Simulation summary

MACE-MPA-0+D3(BJ) (machine-learned potential) run on tetragonal Ga3BP4 (P-4m2), (001) in-plane biaxial strain of +2.25%, no out-of-plane cell relaxation (remark: without LO-TO splitting) finished: top zone-centre optical mode = 500 cm⁻¹